Simulation summary

Calculations on a Zr3Si2(201) slab [P4/mbm] with r²SCAN yield a WF of 3.9 eV.

With HSE, we obtain for Ba2PbB6O12 [R-3c] a calculated band-gap energy of 5.4 eV.

With r²SCAN+U+rVV10, we obtain for LaNiB3O7 [Cmme] a bulk modulus of 212 GPa.

Calculations on Sr7Cu16MgO24 [C2] with r²SCAN+U yield a density of 5.45 g/cm3 and a ΔE vs. competing phases of 48 meV atom⁻¹.

With r²SCAN, we obtain for YZr2Ga [P4/mmm] a density of 6.40 g/cm3, a ΔE vs. competing phases of 183 meV atom⁻¹, a cohesive energy E_c of 4.81 eV atom⁻¹ and an electronic density of states at the Fermi level N(E_F) of 0.87 per eV per atom.

With r²SCAN, we obtain for ScRh2Tl [Fm-3m] a ΔH_f of -0.6 eV atom⁻¹.

Calculations on HgGa2Se2 [R-3m] with r²SCAN yield a clamped-ion permittivity ε_∞ computed with the r2SCAN functional of 7.23.

Calculations on η-Hf3N2 [R-3m] with GGA-PBEsol yield a density of 13.75 g/cm3, a ΔE vs. competing phases of -7 meV atom⁻¹ and an electronic density of states at the Fermi level N(E_F) of 0.29 per eV per atom.

Calculations on ordered ZnSn0.125Si0.875Sb0.5As1.5 [P1] with r²SCANh yield an atomic volume of 23 Å3/atom.

Calculations on Ag2HgSiTeSe3 [P1] with DD-r²SCANH with spin-orbit coupling yield an offset of the lowest direct gap above the band gap computed with DD-r²SCANH of 0.00 eV.

Calculations on BiInTa2O8 [P2/c] with r²SCAN yield a magnetic moment of 0.0 μB/atom.

With the study of a defect in HSE06 (in r²SCAN's lattice), we obtain for interstitial Cl in Cu2GeO3 [Cc] a HSE06 defect acceptor level above the VBM of 0.65 eV and a deepest defect level from the nearest band edge (HSE06) of 0.65 eV.